Calculated properties

HSE06 on r2SCAN geometries run on amorphous InGaZnO4 generated with a cooling rate of 270 K/ps, O atom (neighbours Ga at 1.78 Å (which has 4 O), Zn at 1.93 Å (5 O), In at 2.16 Å (5 O); 2.53 Å from the defect) at interstitial H (charge -1; as H on metal; nearest metals Zn at 1.7 Å, In at 1.8 Å, Ga at 3.0 Å, Zn at 3.0 Å and Ga at 3.5 Å) (remark: such values missed their lab check; a learned potential made the glass; usually not the lowest form at this charge) finished: C_Q(¹⁷O) = 5.62 MHz, quadrupolar asymmetry parameter η_Q = 0.60